Calculated properties

## ScRu (space group R-3m)
PBE results
unit cell dimension a: 4.546 Å
c: 5.561 Å
mass density: 7.309 g/cm3
average nearest-neighbor distance: 2.780 Å
average distance between Ru and its 8 nearest neighbours: 2.783 Å
observed: ScRu (B2, Pm-3m): density = 7.4 g/cm³

## SnSiGe2 (space group #156)
PBEsol results
unit cell dimension a: 4.106 Å
c: 6.801 Å